Simulation summary

formula	system	method	remark	formation energy E_f of the defect with charge 0 for a Fermi level at the top of the valence band [eV]
cadmoselite (cadmium selenide)	La(Cd), optimal growth conditions for doping, La at -3.69 eV and Cd at 0 eV on a chemical-potential scale where the pure elements are 0	r²SCAN+rVV10 with HSE06 band edges + a hydrogenic model with r²SCAN's band mass	not checked against measurements	1.41